Calculated properties

[DFT (PBEsol)] (100)-oriented Al₂In₃P₃As₂ surface (space group Imm2, #44), 8.2-Å-thick slab: surface energy = 0.7 J/m2
[DFT (PBEsol)] (101̄0)-oriented Au₂YMg surface (space group P6₃/mmc, #194), 8.0-Å-thick slab: surface energy = 1.5 J/m2
[DFT (PBEsol)] (110)-oriented CdCu₂SiS₂Se₂ surface (space group Fmm2, #42), 5.5-Å-thick slab: surface energy = 0.5 J/m2
[DFT-LDA] (101̄1)-oriented Bi₂BaO₆ surface (space group P3̄1m, #162), 11.1-Å-thick slab: surface energy = 0.8 J/m2
[HSEsol+SOC] (101̄0)-oriented AgRbF₂ surface (space group R3̄m, #166), 11.8-Å-thick slab (remark: doubtful: it includes the strain energy of another functional's geometry): surface energy = 0.3 J/m2
[SevenNet-l3i5 (machine-learned potential)] (001)-oriented Ni₆Fe₅Ge surface (space group Immm, #71), 10.5-Å-thick slab: surface energy = 2.3 J/m2
[DFT (PBEsol)] Sr2CaAu2 (space group P4/mbm), (100) surface, 12.1 Å film: surface energy = 0.7 J/m2
[hybrid DFT (HSE06)] (010)-oriented Pt₆Ge₃Si surface (space group Amm2, #38), 5.2-Å-thick slab (remark: doubtful: it includes the strain energy of another functional's geometry): surface energy = 1.3 J/m2
[hybrid DFT (HSE06)] (101̄1)-oriented Ru₅Cr₈ surface (space group R3̄m, #166), 11.8-Å-thick slab (remark: doubtful: it includes the strain energy of another functional's geometry): surface energy = 3.1 J/m2
[DFT-LDA] Au2Cu (space group I4/mmm), (001) surface, 11.4 Å film (remark: doubtful: it includes the strain energy of another functional's geometry): surface energy = 1.2 J/m2
[DFT (PBEsol)] (010)-oriented GaIn₄As₄Sb surface (space group Cm, #8), 6.5-Å-thick slab: surface energy = 0.5 J/m2
[r2SCAN+rVV10+SOC] (010)-oriented HgCdMg₂Se₄ surface (space group Cm, #8), 10.7-Å-thick slab (remark: doubtful: it includes the strain energy of another functional's geometry): surface energy = 0.5 J/m2
[PET-OMat-S (machine-learned potential)] SrTiO3 (space group R-3), (10-11) surface, 8.9 Å film: surface energy = 0.6 J/m2
[HISS] Fr2PtH2 (space group I4/mmm), (100) surface, 6.6 Å film (remark: doubtful: it includes the strain energy of another functional's geometry): surface energy = 0.5 J/m2
[DFT (PBEsol)] LaIr2GeSi (space group I4mm), (100) surface, 8.3 Å film: surface energy = 1.7 J/m2
[EAM (force field)] (110)-oriented AlCo₂Mo surface (space group P4/mmm, #123), 7.6-Å-thick slab: surface energy = 1.7 J/m2